1. AuAlSe2 [P42/m]: PET-MAD-S 1.6 (machine-learned potential) heat of formation -0.63 eV per atom
2. TiCu2Al3 [#123]: r2SCAN heat of formation -0.31 eV per atom
3. SnSb4Te7 [#164]: rVV10 heat of formation -0.15 eV per atom; vs measured: formation enthalpy -202.4 kJ/mol (298 K, EMF measurements)
4. CaSn3Se4 [#65]: r2SCAN heat of formation -0.86 eV per atom